DFT results

1. tetragonal titanium trialuminide (Al3Ti) (#139), D0_22 structure: PBEsol on rescaled r2SCAN geometries (remark: not checked against measurements) bulk ballistic conductance per area at 300 K (along [1-1-1]) 0.514 ×10¹⁵ S/m²
2. free pair of neutral vanadium and lutetium atoms, lowest state found, E(AB) − E(A) − E(B): scalar-relativistic LDA (remark: not checked against measurements) interaction energy (0.3 Å apart) 9107.5 eV, interaction energy (0.35 Å apart) 6052.5 eV, interaction energy (0.4 Å apart) 4111.1 eV, interaction energy (0.45 Å apart) 2846.6 eV, interaction energy (0.5 Å apart) 2021.9 eV, interaction energy (0.6 Å apart) 1089.0 eV
3. CH3O adsorbed on Mo(110) in the presence of 1.7 preadsorbed ethylbenzene molecules per nm², 1.75 nm² cell, PhEt: ethylbenzene: optB88-vdW//rev-vdW-DF2 (remark: the same calculation in rev-vdW-DF2 missed its lab check on clean surfaces; the search may have missed a lower arrangement of the layer) formation energy (against CH4(g), H2O(g) and H2(g)) -0.44 eV
4. hydroxylated m-ZrO2(-111), bridging OH coverage 4.5 nm⁻², reaction O-H* + RuO4 → O-RuO3(OH)*, 1.33 nm² surface unit cell, gas-phase pressure of 10 Pa: transition-state theory on optB88-vdW//r2SCAN+rVV10 (remark: r2SCAN+rVV10 missed its lab check on sticking probabilities; other bonds change too) log10 of the reverse rate constant in s⁻¹ (250 °C) 6.0
5. the reaction Pt(CH3)* → Pt* + CH3* on Si-terminated PtSi(011) (axes b < a < c): rev-vdW-DF2 (remark: this method missed its lab check; the barrier may be too low, as DFT didn't follow the whole path; an earlier saddle may be higher) activation barrier from the adsorbed reactant 0.36 eV
6. low-density amorphous InGaZnO4 (5.24 g/cm³), In atom (with a share of the trapped electrons; neighbours O at 2.11, 2.15, 2.29 and 2.42 Å; nearest metal Zn at 2.61 Å; 2.18 Å from the defect) at an O vacancy holding one H (charge -1; as H on metal; the missing O was bonded to 1 In, 1 Ga and 1 Zn; nearest metals Zn at 1.5 Å, Ga at 1.9 Å, In at 2.2 Å, Zn at 2.7 Å and In at 3.1 Å): LAK on r2SCAN geometries (remark: such values missed their lab check, which had only other elements; a learned potential made the glass; metals trap two of the electrons, and in HSE06 such forms are almost never as stable as charge +1) quadrupole coupling C_Q of ¹¹⁵In -403 MHz, field-gradient asymmetry η 0.28
7. the gas-phase dissociative ionization e⁻ + Te(SiMe3)F → TeF⁺ + SiMe3 + 2 e⁻: r2SCAN-D4//ωB97X-D3(BJ) (remark: not checked against measurements) thermochemical threshold energy at 0 K 11.82 eV
8. chlorine substituting for oxygen in amorphous Ga2O3, relative to half a molecule each of Cl2 and O2, electron chemical potential at the CBM, O site originally bonded to Ga at 1.81, 1.89 and 1.90 Å: HSE06 (relaxed in HSE06) (remark: a learned potential made the glass; not checked against measurements; one site in one model; the ion has left its site, so it's more like an interstitial near a neutral vacancy) formation energy (charge -1) 2.79 eV
9. free pair of neutral lithium and oxygen atoms, lowest electronic state found, unrestricted calculation: scalar-relativistic r2SCAN expectation value of S² (0.25 Å apart) 0.75, expectation value of S² (0.3 Å apart) 0.75, expectation value of S² (0.35 Å apart) 0.75, expectation value of S² (0.4 Å apart) 0.75, expectation value of S² (0.45 Å apart) 0.75, expectation value of S² (0.5 Å apart) 0.75
10. wet-etch step in which aqueous HF cleaves the Si-H bond of SiGe (modeled as the cluster Si(GeH3)2(SiH3)-H), with 3 extra explicit water molecules and 1 M etchant, via an associative route: ωB97M-V/SMD//B3LYP-D4 (remark: this method missed its lab check) electronic energy of the reactant complex relative to the separated reactants -24.2 kJ/mol, electronic energy of the first transition state relative to the separated reactants (Si-F forms and 2 H transfers) 31.1 kJ/mol, electronic energy of the intermediate relative to the separated reactants (adduct) 29.2 kJ/mol, electronic energy of the second transition state relative to the separated reactants (Si-H breaks and H transfer) 49.9 kJ/mol, electronic energy of the product complex relative to the separated reactants -53.7 kJ/mol
11. Cu3Al (Pmmn), randomly placed Al vacancies, 6.2 per 100 lattice sites, or 25% of the Al sites: PBEsol density 7.56 g/cm³, volume change from the perfect crystal with as many sites (uncertain by 0.5 points or more) -2.8 %
12. reaction Al(CH3CH(CH2)CH3)2(Cp)* → Al(CH3CH(CH2)CH3)2* + (Cp)* on Al-terminated Al3Ta(110): rev-vdW-DF2 (remark: this method puts whole depositions too far uphill) reaction energy (each species adsorbed separately) -0.64 eV
13. orthorhombic Ag3 Ga8 Y3 (#71), structure optimized with r2SCAN, axes chosen so that c > b > a: HSE06 mean Fermi velocity 6.89 ×10⁵ m/s
14. adsorbate-free Ta(110) surface, ordered monolayer of the thiol C8H18S (R-SH → RS* + ½ H2, R = octyl), coverage 3.72 molecules nm⁻², 2 per surface cell: optB88-vdW on rev-vdW-DF2 geometries (remark: not checked against measurements) reaction energy per molecule (from the uncoated surface and the gas, negative if favourable) -3.55 eV
15. amorphous Ga-Zn oxide (Ga:Zn = 1:2), Zn atom (neighbours O at 1.91, 1.98, 2.00 and 2.04 Å; nearest metal Zn at 2.73 Å; 3.41 Å from the defect) at interstitial H (charge 0; as H on metal; nearest metals Zn at 1.7 Å, Ga at 1.9 Å, Ga at 2.7 Å, Zn at 2.9 Å and Ga at 2.9 Å): LAK on r2SCAN geometries (remark: a learned potential made the glass; the structure isn't a minimum in HSE06; this form is never the stable one in HSE06) net s spin on the atom (in its PAW sphere) -0.002 electrons, net p spin on the atom (in its PAW sphere) -0.001 electrons, net d spin on the atom (in its PAW sphere) 0.005 electrons
16. cubic copper (Cu) (#225), Pt substituting for Cu at an extrinsic stacking fault (ESF) on (111): r2SCAN (remark: this method missed its lab check) change in the fault energy per 1% of sites (estimated for a dilute random solution) 1.1 mJ/m²
17. bare Rh(111), C atom (in C2H5; bonded to 3 H and C) of the adsorbed product of the step ZnEt2 → ZnEt* + Et*, coverage 1.01 per nm²: r2SCAN on r2SCAN+rVV10 geometries (remark: the product may have lower forms) Bader charge of C (ground state) -0.03 e, Bader charge of C (with the core hole, counting its charge) -1.12 e, adsorbate's gain of Bader electrons with the core hole (which overstates the charge transfer) 0.53
18. amorphous indium gallium zinc oxide with an atomic ratio of In:Ga:Zn = 1:1:4, O atom (bonded to 2 In and 2 Zn; 2.88 Å from the defect) at interstitial H (charge +1; as a hydroxyl; nearest metals Zn at 2.3 Å, Zn at 2.4 Å, Zn at 2.4 Å, In at 2.5 Å and Zn at 2.6 Å): LAK on r2SCAN geometries (remark: such values missed their lab check; a learned potential made the glass; includes a lasting rearrangement of the glass) quadrupole coupling C_Q of ¹⁷O 2.67 MHz
19. hafnium-doped R3m InGaZnO4 with a dopant concentration of 1.4×10²¹ cm⁻³ (11.1% of the indium sites), non-SOC calculation, crystal with distinct Ga and Zn layers, ordered array of charge-neutral dopants, local symmetry Cs, undoped lattice constants from r2SCAN: r2SCAN (remark: not checked against measurements; another form is close in energy, and other methods may prefer it) Fermi level above the conduction band edge 1.288 eV
20. amorphous indium gallium zinc oxide with an atomic ratio of In:Ga:Zn = 2:1:1, Ga atom (neighbours O at 1.81, 1.88 and 1.90 Å; nearest metal Zn at 3.14 Å; 1.75 Å from the defect) with the most spin in its sphere at an O vacancy (charge +1; the missing O was bonded to 1 In and 2 Ga; nearest metals Ga at 1.8 Å, In at 2.0 Å, Ga at 2.2 Å, Zn at 3.4 Å and In at 3.6 Å): HSE06 on r2SCAN geometries (remark: a learned potential made the glass; this form is never the stable one in HSE06) net s spin on the atom (in its PAW sphere) 0.093 electrons, net p spin on the atom (in its PAW sphere) 0.107 electrons, net d spin on the atom (in its PAW sphere) 0.007 electrons
21. a Ge dangling bond (backed by three Ge) near the interface of Al2O3 on Ge(001), 0.5 Å into the Ge from interface 2, the lower (001) face of Ge against Al2O3: TASK (remark: one site in one model; one charge is only metastable; the same calculation in HSE06 failed its lab check on Si and SiC) transition level above valence band of Ge (+1/0) -0.52 eV
22. amorphous Ga-Zn oxide (Ga:Zn = 5:1), O atom (bonded to 3 Ga; 2.50 Å from the defect) at an O vacancy holding one H (charge -1; as H on metal; the missing O was bonded to 2 Ga and 1 Zn; nearest metals Ga at 1.2 Å, Ga at 1.8 Å, Zn at 2.5 Å, Ga at 3.3 Å and Ga at 3.3 Å): HSE06 on r2SCAN geometries (remark: such values missed their lab check; a learned potential made the glass; metals trap two of the electrons, and in HSE06 such forms are almost never as stable as charge +1) quadrupole coupling C_Q of ¹⁷O 5.38 MHz
23. 4H-silicon carbide, substitutional Ni impurity at the Si site, Wyckoff 2b site, 4-fold coordinated by C, mean neighbour distance 1.89 Å: G0W0@r2SCAN + r2SCAN relaxation energies (remark: less sure for a partly filled d or f shell; the host's gap may be too narrow; not converged with the cell's size; not checked against measurements) transition level above valence band (+2/+1) 0.32 eV
24. monoclinic hafnium oxide, N interstitial, charge +2, spin 1/2, about C1 symmetry, nucleus: Hf with 7 O at 2.03 to 2.26 Å and 1 N at 2.93 Å, 2.93 Å from the atom with the most spin: PBEsol on HSE06 geometries net spin on the atom (in its Voronoi cell) 0.010 electrons
25. the aqueous conversion of [RuF(OH)3(H2O)2] (octahedral, triplet) to [RuF(OH)3(H2O)] (trigonal bipyramidal, singlet), balanced by liquid water: LC-ωPBE-D3(BJ)/SMD//B3LYP-D4 with no outer waters (remark: not checked against measurements) standard Gibbs energy change at 25 °C 12.6 kJ/mol
26. gaseous Al(OEt), name: ethoxoaluminium: ωB97X-D3(BJ) Al-O distance 1.676 Å
27. unsupported (111) nanosheet comprising 2 cationic layers of orthorhombic Pca21-Hf0.5Zr0.5O2, [001] polar axis, Hf and Zr on alternating atomic planes, coverage per 45 Å² of 1 OH⁻ (positive face) and 1 H⁺ (negative face): one-shot HSE06 on r2SCAN+rVV10 orbitals and geometries (remark: not checked against measurements; sensitive to the arrangement of H; the k-mesh can miss a band edge) ionisation energy (polarization's positive face) 7.38 eV, ionisation energy (polarization's negative face) 6.99 eV, electron affinity (polarization's positive face) 2.07 eV, electron affinity (polarization's negative face) 1.68 eV, calculated band gap (counting any surface states) 5.31 eV
28. a-Si4O5N2, one N2 molecule, diffusion bottleneck of a single cell, ring with 7 Si, 3 N and 4 O, center 2.18 Å from the nearest atom of the guest-free host, shortest contact d(N–O) = 2.36 Å: r2SCAN on r2SCAN+rVV10 geometries (remark: not checked against measurements; a learned potential made the glass) barrier to permeation (highest point of the easiest path through the glass, relative to the free gas) 2.56 eV, barrier to diffusion (highest point of the easiest path through the glass, relative to the lowest site) 2.38 eV
29. the reaction CH2NC* → CH2* + CN* on Al/Ir-terminated IrAl(110): rev-vdW-DF2 N-C distance in the transition state (breaking bond) 2.04 Å, magnitude of the transition state's imaginary frequency (rigid slab) 315 cm-1, net Bader charge on the adsorbate in the transition state -0.65 e, zero-point correction to the forward barrier -0.06 eV
30. the gas-phase dissociation GeFBr3 → GeBr3 + F: CCSD(T)//ωB97X-D3(BJ) (remark: not checked against measurements) bond dissociation energy at 0 K 5.05 eV
31. CH3N(C)CH2CNCH(a) → CH3N(C)CH2CNC(a) + H(a) on the Ni(111) facet: RPBE//rev-vdW-DF2 activation barrier from the adsorbed reactant 0.56 eV
32. gas-phase reaction Al(N(CH3)2)2(CH3) → AlH(N(CH3)2)(CH3) + CH3NCH2: PBE0-D3(BJ) (remark: the same calculation in ωB97M-V missed its lab check) reaction enthalpy at 298 K 175.7 kJ/mol, reaction entropy at 298 K and 1 bar 167 J/(mol K)